DFT results

We ran DFT-r2SCAN on O2SSr (space group Aea2, orthorhombic) and found that its mean nearest-neighbour distance of O is 1.604 Å.